First-principles data

- the gas-phase reaction MoO(OiPr)4 → Mo(O)H(OiPr)3 + Me2CO: r²SCAN-D4//ωB97M-V (remark: not checked against measurements) activation enthalpy at 298 K (one step) 156.0 kJ/mol
- gas-phase reaction Co(EtCp)2 + H2 → Co(EtCp)H + EtCpH: r²SCAN-D4//PBE0-D3(BJ) (remark: not checked against measurements; the saddle lies below the separated products; a ground state's spin is unsure; the products need a change of spin; oxidative addition wasn't searched) activation enthalpy at 298 K (one step, from separated reactants) 131.6 kJ/mol
- gas-phase protolysis Ni(CH2CHCH2)Cp + HCl → NiCpCl + CH3CHCH2: PW6B95-D3(BJ)//ωB97X-D3(BJ) (remark: the same calculation in ωB97M-V missed its lab check on activation energies; a lower saddle may exist) activation enthalpy at 298 K (from separated reactants, singlet path) 78.5 kJ/mol
- gas-phase reaction Ti(NHMe)(NMe2)3 → TiH(NMe2)3 + HN=CH2: ωB97M-V//PBE0-D3(BJ) (remark: not checked against measurements) activation enthalpy at 298 K (one step) 200.5 kJ/mol, Gibbs energy of activation at 298 K and 1 bar (one step) 207 kJ/mol, Gibbs energy of activation at 500 K and 1 bar (one step) 209 kJ/mol, Gibbs energy of activation at 700 K and 1 bar (one step) 210 kJ/mol
- gas-phase reaction AsH2(tBu) + NH3 → AsH(tBu)(NH2) + H2: CCSD(T)//PBE0-D3(BJ) (remark: not checked against measurements; the barrier from the reactants' complex may be much higher) activation enthalpy at 298 K (one step, from separated reactants) 237.9 kJ/mol
- the gas-phase reaction Co(iPr-amd)2 + HF → CoF(iPr-amd) + HiPr-amd, iPr-amd: N,N'-diisopropylacetamidinato: r²SCAN-D4//PBE0-D3(BJ) (remark: not checked against measurements; the saddle lies below the separated products; the reactants first form a complex; the barrier from the reactants' complex may be much higher) activation enthalpy at 298 K (one step, from separated reactants) -50.6 kJ/mol
- gas-phase addition pathway from MoO₂F₂ + SiH₄ to Mo(SiH₃O)(OH)F₂: ωB97M-V//ωB97X-D3(BJ) (remark: not checked against measurements) activation enthalpy at 298 K (from separated reactants, singlet path) 172.5 kJ/mol
- gas-phase reaction P(iBu)3 → PH(iBu)2 + Me2C=CH2: ωB97M(2)//PBE0-D3(BJ) (remark: not checked against measurements) activation enthalpy at 298 K (one step) 312.7 kJ/mol
- ligand-exchange pathway from MoO₂I₂ + Al(CH₃)₃ to MoO₂(CH₃)I + Al(CH₃)₂I in the gas phase: PBE0-D3(BJ)//ωB97X-D3(BJ) (remark: not checked against measurements; the saddle lies below the separated products) activation enthalpy at 298 K (from separated reactants, singlet path) -40.9 kJ/mol
- gas-phase reaction B(OtBu)3 + H2S → B(OtBu)2(SH) + tBuOH: r²SCAN-D4//PBE0-D3(BJ) (remark: not checked against measurements; the barrier from the reactants' complex may be much higher) activation enthalpy at 298 K (one step, from separated reactants) 103.7 kJ/mol
- the gas-phase reaction P(NEtMe)3 + H2O → P(NEtMe)2(OH) + HNEtMe: ωB97M-V//PBE0-D3(BJ) (remark: not checked against measurements; the barrier from the reactants' complex may be much higher) activation enthalpy at 298 K (one step, from separated reactants) 125.6 kJ/mol, Gibbs energy of activation at 298 K and 1 bar (one step, from separated reactants) 178 kJ/mol, Gibbs energy of activation at 500 K and 1 bar (one step, from separated reactants) 213 kJ/mol, Gibbs energy of activation at 700 K and 1 bar (one step, from separated reactants) 246 kJ/mol
- gas-phase reaction Zr(NHEt)(NMe2)3 → ZrH(NMe2)3 + HN=CHMe: CCSD(T)//PBE0-D3(BJ) (remark: not checked against measurements; the saddle lies below the separated products) activation enthalpy at 298 K (one step) 158.9 kJ/mol